DFT results

When the reaction Mo((CH$_{3}$)$_{3}$CN)2(N(CH$_{3}$)$_{2}$)2* → Mo((CH$_{3}$)$_{3}$CN)2(CH$_{3}$NCH$_{2}$)(N(CH$_{3}$)$_{2}$)* + H* on Mo(321) precovered with 5.4 CH$_{3}$ per nm² (simulation cell of 1.67 nm² in the surface plane) is calculated with rev-vdW-DF2 (remark: this method missed its lab check on clean surfaces' barriers; the barrier may be far too high, as the path may not begin at the reactant's lowest pose; the layer rearranges into a higher form than its reference, and a lower one may exist; the search may have missed a lower arrangement of the layer; the clean surface's value is doubtful), the ΔΔE_TS (covered − clean, each vs. gas phase) is 3.57 eV. We ran r²SCAN+rVV10//rev-vdW-DF2 on the reaction Ru(Me-amd)2(CO)2* + O* → Ru(CH3NC(CH3)NCH2)(Me-amd)(CO)2* + OH* on Ru(10-15) precovered with 5.9 O per nm² (1.69 nm² cell, Me-amd: N,N'-dimethylacetamidinate) (remark: the same calculation in rev-vdW-DF2 missed its lab check on clean surfaces' barriers; the layer rearranges into a higher form than its reference, and a lower one may exist; the search may have missed a lower arrangement of the layer; it binds differently on the clean surface; the clean surface's cell may differ in width) and found that its ΔΔE_TS (covered − clean, each vs. gas phase) is 2.72 eV. We ran optB88-vdW//rev-vdW-DF2 on the reaction SiH2I2* → SiH2I* + I* on Si-terminated tetragonal WSi2(112) precovered with 6.4 Br per nm² (1.24 nm² cell) (remark: the same calculation in rev-vdW-DF2 missed its lab check on clean surfaces' barriers; the layer has a lower arrangement that the search missed; the surface itself rearranges; the layer rearranges into a higher form than its reference, and a lower one may exist; it binds differently on the clean surface) and found that its ΔΔE_TS (covered − clean, each vs. gas phase) is 1.79 eV. When the reaction of adsorbed RhF$_{6}$ with adsorbed B to give adsorbed RhF$_{5}$ and adsorbed BF on Rh(111) pre-covered with 23.8 B atoms per nm² (simulation cell of 1.01 nm² in the surface plane) is calculated with r²SCAN+rVV10//rev-vdW-DF2 (remark: the same calculation in rev-vdW-DF2 missed its lab check on clean surfaces' barriers; the layer has a lower arrangement that the search missed; the barrier may be too high, as the path starts above the reactants' lowest state; the surface itself rearranges; the layer rearranges into a lower form than its reference; only an estimate, as no saddle converged; the slab's lower magnetic state isn't used; further bonds break past the saddle), the ΔΔE_TS (covered − clean, each vs. gas phase) is -2.01 eV. When the reaction HCOOH* → HCO* + OH* on Ir(111) precovered with 1.9 (MeCp) per nm² (simulation cell of 1.61 nm² in the surface plane) is calculated with rev-vdW-DF2 (remark: this method missed its lab check on clean surfaces' barriers; the clean surface's cell may differ in width), the ΔΔE_TS (covered − clean, each vs. gas phase) is 0.05 eV.